We ran DFT-PBE on a calcium fluoride(010) slab (space group Pnma, No. 62) (5.3 Å film) (remark: doubtful: it includes the strain energy of another functional's geometry) and found that its surface energy is 0.5 J/m^2. Experiment gives CaF2 (Fm-3m) a surface energy of 0.45 J/m² (298 K).
When a K2PtCl6-type Cl<sub>6</sub>Rb<sub>2</sub>W(111) slab (22.7 Å film) is calculated with PET-OMAD-S (machine-learned potential), the surface energy is 0.1 J/m^2.